Calculated properties

Compound	Symmetry	experiment	Theory	Calculated band gap [eV]
intermetallic MgInPt2Zn2	Imm2	-	r²SCAN	0.00
EuO	Fm-3m	optical gap 1.1 eV (NaCl type, onset of absorption, approximate, bulk powder or single crystal, optical absorption)	GGA-PBEsol	0.00